* Ce2O2Te (I4/mmm): PBEsol+U largest atomic spin magnetic moment 0.907 μB
* Bi2O2S (Pnnm): DFT-HSE06 calculated band-gap energy 1.54 eV
* MoS3 (P-421m): DFT-PBEsol reflectance R at λ = 589 nm 66.54 %, refractive index at 589 nm 1.953, optical extinction coefficient at a wavelength of 589 nm 3.825, refractive index at 193 nm 0.985, optical extinction coefficient at a wavelength of 193 nm 1.069
* Rb2IrCl2Br4 (I4/mmm): SevenNet-0 (machine-learned potential) atomic volume 33.2 Å³ per atom
* LiRhSi2 (P4/nmm): SevenNet-l3i5 (machine-learned potential) minimum optical phonon frequency ω_min at the Γ point (imaginary modes negative) 84.17 cm^-1
* Sc2CuAlO5 (P3m1): GW (G0W0 from r²SCAN) calculated minimum direct band gap 1.220 eV
* YMn3Al3GaO12 (R-3), parallel spins: DFT-PBEsol cell length a 10.20 Å, lattice parameter c 6.229 Å, crystal density 5.291 g cm⁻³, mean distance to the closest neighbouring atom 1.928 Å
* Cu4Cd2SnSiS2Se6 (Cm), +1% strain applied along the [001] axis: DFT-HSE06 atomic volume 23.0 Å³ per atom